Computed values

r2SCAN predicts that a single interstitial Ni atom in a-Zr₂Al₂O₇ (total cell charge -1, mean over cells of the lowest-energy site) (remark: a learned potential made the glass; charge or spin leaves the guest in some cells) has an atoms-in-molecules (AIM) charge on Ni of 0.34 e and a total magnetization of 1 Bohr magnetons. RPBE on r²SCAN+rVV10 geometries gives a short-circuited TiN(111)/Hf₀.₅Zr₀.₅O₂(001)/TiN(111) capacitor with a polar Pca2_1 film and Ti-terminated electrodes (8 cation planes thick, ordered alloy, rock-salt TiN strained to fit the film, abrupt single-domain model, polarization counted from cubic fluorite, with 1/2 O added and 1/2 H added for each outermost cation at its top interface, polarized away from the top interface) (remark: the same calculation in HSE06 missed its lab check; the film became distorted at an interface) an EC − EF at the interface that the polarisation points away from of 0.69 eV, an electron barrier Φe at the interface with positive bound polarization charge of 0.29 eV, a p-type SBH (polarization away from the interface) of 3.43 eV and a hole Schottky barrier height with polarization pointing toward the interface of 3.84 eV.